{"compound": "InAlAsSb", "space_group": "Pmmn", "method": "HSE12s", "N(E) within ~0.4 eV of EF [states/eV per atom]": 0.341}
{"compound": "1T'-TaTe2", "system": "Ti_{Ta} defect (site 1 of 2), 1 in 9", "method": "r²SCAN", "N(E) within ~0.4 eV of EF [states/eV per atom]": 0.418}